Formula & Symmetry & Theory & Remark & Energy of mixing from HfIrSn and ZrIrSn in the Pnma structure [meV/atom] \\
\hline
HfZrIr2Sn2 & Pmn21 & DFT (LDA) & doubtful: it includes the strain energy of another functional's geometry & 0.321 \\
Hf3ZrIr4Sn4 & Pm & MS-PBEl & doubtful: it includes the strain energy of another functional's geometry & 0.666 \\